{"compound": "Mo1 O9 Te1 W1", "space_group": "Amm2", "method": "PBE", "remark": "doubtful: the cell and its end members may not have kept one structure", "W2MoO9–Te2MoO9 mixing energy (Cmmm endmembers as reference) [meV/atom]": -18.82}